Simulation summary

* orthorhombic Cs2Pt3S4 [#69], Te_S center, 1 in every 16 substituted: HISS calculated maximum gap around the Fermi energy 3.031 eV, calculated HOMO-LUMO energy gap ΔEHL 3.031 eV
* triclinic Pb5SSe5Sn [#1], Bi_Pb center (site 4 of 5), 1 in every 15 substituted: DFT-LDA (remark: doubtful: it includes the strain energy of another functional's geometry) substitution energy E_sub 0.43 eV
* monoclinic S2Sb4SeTe3 [#8]: GAM calculated bandgap energy 0.68 eV
* hexagonal BiGa3 [#194]: DFT (r2SCAN) (remark: doubtful) DOS within ~0.2 eV of EF 0.348 states/eV per atom
* Ca5Cu2Cd [Fmmm], Li substituting for Cd, 1 in 4: DFT (r2SCAN) DOS within ~0.4 eV of EF 0.668 states/eV per atom
* tetragonal Ca2Ge3MgZn4 [#115], neutral V_Ca center, 30-atom supercell, referenced to the pure elements: GAM (remark: doubtful: it includes the strain energy of another functional's geometry) E_form 1.64 eV
* InAlSb2 [R3m], neutral In vacancy (site 2 of 2), 32-atom cell: hybrid DFT (HSE06) calculated maximum gap around the Fermi energy 0.851 eV, calculated HOMO-LUMO energy gap ΔEHL 0.000 eV
* tetragonal calcium disilicide, Hf_Ca center, 1 in every 10 substituted: r²SCAN+SOC (remark: doubtful: it includes the strain energy of another functional's geometry) substitution energy E_sub 1.17 eV